Within GLLB-SC, M'-YTaO₄ (space group P2/c) (under biaxial strain of -2.25% in the (001) plane) is found to have an electron effective mass of 2.41 m_e.
Within EAM (force field), CoNi₂Cu (space group P2/m) (under biaxial strain of -3.6% in the (010) plane) is found to have an E(ε) − E(0) of 31.16 meV per atom and an average in-plane stress (tensile positive) of -12.64 GPa.